Task: estimate the r2SCAN+rVV10 result for iPrOH adsorbed on hydroxylated monoclinic ZrO2(-111), with 4.5 bridging OH per nm² (undissociated, 0.75 molecules/nm²) (remark: a bond of the surface opens).
Answer: shortest bond from adsorbate O to surface Zr 2.24 Å, closest H···O hydrogen-bonding contact from adsorbate O-H to the acceptor O 1.46 Å, largest Δd(O-H) on adsorption 0.093 Å and largest Δd(C-O) on adsorption 0.011 Å